Simulation summary

* Ge3Se2Te (P21/m), (010) surface, 10.1 Å film: GGA-PBEsol theoretical smallest direct gap 0.546 eV
* SrCaIr₂Si₂ (P4mm), neutral Ca vacancy, 24-atom cell: r²SCAN mean outward shift of the defect site's first shell of neighbours -0.011 Å, largest shift of a host atom 0.025 Å
* Ru₂PtAg (R3m): r²SCAN+SOC (remark: doubtful: it includes the strain energy of another functional's geometry) formation energy 0.1 eV/atom
* NbW₃S₅Te₃ (P3m1), substitutional N impurity at the S site (site 3 of 5), 1 in 15: r²SCAN+D3(BJ) substitution energy 1.9 eV
* HfVO₄ (P2₁/c), (001) facet, 9.7 Å film: GGA-PBEsol surface energy 1.0 J/m2
* A15 V₃Ge, substitutional Mn impurity at the Ge site, 1 in 8: r²SCAN substitution energy 1.3 eV
* TaNbVGe2 (Pmc21): PET-OMAD-S (machine-learned potential) shear modulus (Hill average) 83.63 GPa, Young's modulus (Hill average) 216.7 GPa, highest zone-centre vibration of the computed cell 299.6 cm⁻¹, energy of mixing from TaNb2Ge2 and TaV2Ge2 in the P4/mbm structure 14.04 meV/atom, Poisson's ratio (Hill average) 0.296, longitudinal speed of sound in a polycrystal 5.344 km/s
* Cr₅Te₆Se₂ (C2/m), substitutional vanadium impurity at the Cr site (next to 1 Cr, 1 Se and 5 Te), 1 in 10: r²SCAN density of states within about 0.4 eV of the Fermi level 0.343 states/eV per atom, spin polarisation near the Fermi level 59.29 %, net spin moment of the cell 27.67 μB, largest spin moment on one atom 3.324 μB
* FeAl₅ (Pmma), (001) facet, 13.9 Å film: r²SCAN density of states within about 0.2 eV of the Fermi level 0.469 states/eV per atom
* Y₂Ni₂Cu₃ (C2/m), (100) facet, 13.2 Å film: BEEF-vdW work function 3.3 eV
* TlCdAsBr₆ (P312), (11-20) facet, 3.5 Å film: HSE theoretical smallest direct gap 2.918 eV
* Mg₂SiO₄ (Fddd): HISS theoretical smallest direct gap 7.315 eV [experimental value: Mg2SiO4 (forsterite, olivine, Pnma): band gap 8.8 eV (approximate)]